formula & space group & system & method & bond length P-Mn (at the defect) [Å] \\
\hline
wurtzite GaN & P63mc & Mn on Ga's site next to P on N's site, charge +1, Cs but nearly C3v symmetry & RPBE at r2SCAN's lattice & 2.166 \\